orthorhombic CuSi2P3 in No. 44 was studied in r2SCAN, where its energy released on O2 uptake equals 8.57 eV per molecule and its first-step O2 uptake by mass equals 30.1 %.

Within r2SCAN+rVV10, orthorhombic K2NaAlP2 in No. 72 is found to have an energy released on O2 uptake of 9.35 eV per molecule and a first-step O2 uptake by mass of 16.8 %.

Within r2SCAN, orthorhombic IrPS in No. 29 (species: O2, start: crystal) is found to have an energy released on O2 uptake of 4.48 eV per molecule and a first-step O2 uptake by mass of 15.7 %.

Within r2SCAN+rVV10, monoclinic CsPdPtSe3 in No. 12 is found to have an energy released on O2 uptake of 2.96 eV per molecule and a first-step O2 uptake by mass of 4.8 %.

chalcopyrite CuInS2 in I-42d was studied in r2SCAN+rVV10, where its energy released on O2 uptake equals 4.09 eV per molecule and its first-step O2 uptake by mass equals 1.5 %.

orthorhombic ZnMnO2 in No. 31 (species: O2) was studied in r2SCAN+U, where its energy released on O2 uptake equals 5.22 eV per molecule and its first-step O2 uptake by mass equals 3.5 %.

Within r2SCAN+D4, 1T-PtTe2 is found to have an energy released on O2 uptake of 2.83 eV per molecule and a first-step O2 uptake by mass of 3.6 %.

Within r2SCAN, tetragonal ZnGeN2 in No. 115 (remark: the crystal is unstable) is found to have an energy released on O2 uptake of 5.12 eV per molecule.

chalcopyrite AgInS2 in No. 122 was studied in r2SCAN+rVV10, where its energy released on O2 uptake equals 3.98 eV per molecule and its first-step O2 uptake by mass equals 33.5 %.

Within r2SCAN, hexagonal AgReN2 in No. 194 is found to have an energy released on O2 uptake of 4.74 eV per molecule and a first-step O2 uptake by mass of 9.9 %.

Ag2InGaS4 in I-4 was studied in r2SCAN+rVV10, where its energy released on O2 uptake equals 4.21 eV per molecule and its first-step O2 uptake by mass equals 4.5 %.

monoclinic Na8Fe3S8 in No. 5 (species: O2) was studied in r2SCAN, where its energy released on O2 uptake equals 5.16 eV per molecule and its first-step O2 uptake by mass equals 2.5 %.

monoclinic ordered Hg0.5Cd0.5Se in No. 15 was studied in r2SCAN+rVV10 (remark: the crystal is unstable), where its energy released on O2 uptake equals 3.00 eV per molecule.

Within r2SCAN, Cs2GeP2 in Ibam is found to have an energy released on O2 uptake of 7.95 eV per molecule and a first-step O2 uptake by mass of 4.6 %.

triclinic Li4OsO5 in No. 2 was studied in r2SCAN, where its energy released on O2 uptake equals 1.56 eV per molecule, its energy released on CO2 uptake equals 1.36 eV per molecule, its first-step O2 uptake by mass equals 2.7 % and its first-step CO2 uptake by mass equals 7.4 %.

2H-SnS2 in P-3m1 was studied in r2SCAN+rVV10, where its energy released on O2 uptake equals 4.30 eV per molecule and its first-step O2 uptake by mass equals 17.5 %.

Within r2SCAN+rVV10, PbPoS3 in Pnma is found to have an energy released on O2 uptake of 4.14 eV per molecule and a first-step O2 uptake by mass of 12.5 %.

tetragonal CsLaTe4 in No. 125 was studied in r2SCAN+rVV10, where its energy released on O2 uptake equals 7.07 eV per molecule and its first-step O2 uptake by mass equals 1.2 %.

tetragonal NaLaTe4 in No. 125 was studied in r2SCAN+rVV10 (remark: the crystal is unstable), where its energy released on O2 uptake equals 7.31 eV per molecule.